DFT results

diamond cubic Si [Fd-3m], Se on Si's site next to a vacancy of Si, charge -1, spin 1/2, about Cs symmetry, nucleus: Si with 4 Si at 2.36 to 2.40 Å, 4.12 Å from the atom with the most spin, mean of 2 alike; hybrid DFT (HSE06) (remark: sensitive to the k-mesh; rough, as it's sensitive to the k-mesh; the isotropic part lacks core polarization); ²⁹Si A-tensor principal component of least magnitude -27.0 MHz; median-magnitude eigenvalue of A(²⁹Si) -28.0 MHz; largest-magnitude principal value of the ²⁹Si hyperfine tensor -39.4 MHz
gas-phase reaction [Hf(OMe)4]2 → 2 Hf(OMe)4; PBE0-D3(BJ) (remark: not checked against measurements); ΔH_298K of dissociation 132.2 kJ/mol; ΔrS(298 K, 1 bar) 184 J/(mol K)
Ru(0001), with a quarter layer of O in hcp hollows (2×2), C atom (bonded to H, 2 C and Co; one of 5 alike) of intact adsorbed CoCp(CO)2, coverage 0.99 per nm²; r2SCAN on r2SCAN+rVV10 geometries; ground-state partial charge on C from Bader analysis -0.11 e; Bader charge on C in the core-hole state, including the charge of the hole -1.24 e; number of electrons gained by the adsorbate on core-hole formation from Bader analysis, which overestimates the charge transfer 0.81; difference between the highest and lowest initial-state C 1s shifts of like atoms 0.08 eV
a-InGaZnO4 (low density, 5.24 g/cc), In atom (bonded to 5 O; to 6 O without the defect; 3.16 Å from the defect) at interstitial H (charge +1; as a hydroxyl; nearest metals Ga at 2.4 Å, Zn at 2.5 Å, In at 2.9 Å, Zn at 2.9 Å and Zn at 3.0 Å); HSE06 on r2SCAN geometries (remark: such values missed their lab check, which had only other elements; a learned potential made the glass; includes a lasting rearrangement of the glass); indium-115 quadrupolar coupling C_Q 158 MHz
hafnium monosilicide [Pnma], stoichiometric crystal; RPBE + transition-state theory with r2SCAN vibrations (remark: the same calculation in r2SCAN missed its lab check on diffusion in compounds; a lower path may exist); E_a of Hf net-transport diffusivity (not tracer) at 300 °C, ∥ c 5.51 eV; log₁₀(D_c / cm² s⁻¹) for net Hf transport at 100 °C (non-tracer) -74.4; log₁₀(D_c / cm² s⁻¹) for net Hf transport at 300 °C (non-tracer) -48.5; log₁₀(D_c / cm² s⁻¹) for net Hf transport at 400 °C (non-tracer) -41.3
otherwise clean Si0.5Ge0.5(001)-2×1, strained to the lattice of Si (−2.0%), reaction GeH2* → GeH* + H* (decomposition of an adsorbed fragment; the group's H moves to a surface Si atom that is two bonds from its site) bridging the two atoms of one dimer (Si and Si), 2.36 nm² cell; RPBE//r2SCAN+rVV10 (remark: not checked against measurements; one random arrangement of the alloy); net energy change on reaction, ΔE -0.14 eV; reaction energy to the product, at the best site found -0.25 eV
gas-phase reaction GaMe2(StBu) → GaMe2(SH) + Me2C=CH2; transition-state theory on ωB97M-V//PBE0-D3(BJ) (remark: not checked against measurements); log10[k∞(200 °C)/s⁻¹] -12.6; log10[k∞(300 °C)/s⁻¹] -7.9; log10[k∞(400 °C)/s⁻¹] -4.5
bare Cu(111), O atom (bonded to C and Hf; one of 2 alike) of intact adsorbed Hf(OMe)4, coverage 1.14 per nm²; RPBE ΔSCF on r2SCAN+rVV10 geometries (remark: not checked against measurements; the hole is probably overscreened in this small cell; a charge-transfer final state, so the main line may lie higher); core-level O 1s binding-energy shift (relative to O bonded to C and Hf in gaseous Hf(OMe)4, after adding the adsorbate-free surface's work function) -0.88 eV
Σ51 (117)[1-10] symmetric tilt grain boundary in rock-salt ZrN; DFT (PBEsol) (remark: not checked against measurements; the cut leaves faces that lie above the crystal's plain ones); work of separation 2.44 J/m^2
substitutional H on the N site (H_N) in freestanding monolayer h-BN; r2SCAN+rVV10 (remark: the conduction band edge is a weakly bound state; such values missed their lab check); trap depth E_c − E_t (+2/+1) 6.23 eV; trap depth E_c − E_t (+1/0) 5.39 eV; trap depth E_c − E_t (0/-1) 0.35 eV
a parallel bilayer of MoSi2N4 in AbBcBbA BcCaCcB stacking, sites lettered from the bottom, anions in capitals, doped by two symmetric gates, carriers at 300 K, atoms held fixed; rev-vdW-DF2 (remark: not checked against measurements; rough if the carriers fill a light pocket); Fermi level (VBM set to zero) when doped with 3×10¹³ holes per square centimetre -52 meV; Fermi level (VBM set to zero) when doped with 1×10¹³ holes per square centimetre -3 meV; Fermi level (VBM set to zero) when doped with 0.3×10¹³ holes per square centimetre 36 meV; Fermi level relative to the conduction band minimum at an electron density of 0.3×10¹³ cm⁻² -27 meV; Fermi level relative to the conduction band minimum at an electron density of 1×10¹³ cm⁻² 6 meV; Fermi level relative to the conduction band minimum at an electron density of 3×10¹³ cm⁻² 43 meV
amorphous multicomponent oxide with In, Ga and Zn cations in a mole ratio of 4:1:1, O atom (neighbours Ga at 1.86 Å (which has 4 O), In at 2.10 Å (5 O), In at 2.20 Å (6 O); 2.3 Å from the defect) at interstitial H (charge 0; as H on metal; nearest metals In at 2.2 Å, In at 2.6 Å, Ga at 2.6 Å, In at 2.7 Å and In at 3.0 Å); LAK on r2SCAN geometries (remark: a learned potential made the glass; the structure isn't a minimum in HSE06; this form is never the stable one in HSE06); isotropic ¹⁷O hyperfine constant a_iso -25.9 MHz; principal ¹⁷O hyperfine coupling constant of smallest magnitude -13.4 MHz; ¹⁷O hyperfine tensor eigenvalue of second-largest magnitude -13.9 MHz; ¹⁷O hyperfine principal value (largest in magnitude) -50.4 MHz
IrF6(ads) on Ir(111); rev-vdW-DF2 (remark: this method missed its lab check on binding energies); adsorption free energy in the harmonic approximation at 200 °C and 10 Pa -1.12 eV; adsorption free energy in the harmonic approximation at 300 °C and 10 Pa -0.88 eV; adsorption free energy in the harmonic approximation at 400 °C and 10 Pa -0.64 eV
Zn substituting for one Rh atom at a depth of 2.2 Å in Rh(111); RPBE on rescaled rev-vdW-DF2 geometries (remark: the same calculation in rev-vdW-DF2 missed its lab check on pure metals); substitution energy of Zn for Rh relative to bulk Zn and bulk Rh -0.57 eV; energy of the impurity at this site relative to the same kind of site 4.3 Å deep (negative means more stable here) -0.29 eV
bare W(110), MoCl5 adsorbed on a full inhibitor layer of butylphosphonic acid (bound by BuPO3H2 → PC4H10O3* + ½ H2; 5.4 per nm²), 1.48 nm² cell, gas at 10 Pa; transition-state theory on rev-vdW-DF2//r2SCAN+rVV10 (remark: not checked against measurements; each molecule is taken to wait as the bound ion; the adsorbed precursor is ionized, so this holds only at about one per cell; with estimated vibrations); log10 of the equilibrium site occupancy (fraction of sites) by the intact molecule at 400 °C, neglecting reactions -1.0
He + Sb system (two neutral atoms in free space), lowest electronic state found, head-on collision, by centre-of-mass energy; scalar-relativistic r2SCAN (remark: not checked against measurements); turning-point distance for a collision energy of 1000 eV 0.2854 Å; turning-point distance for a collision energy of 3000 eV 0.1624 Å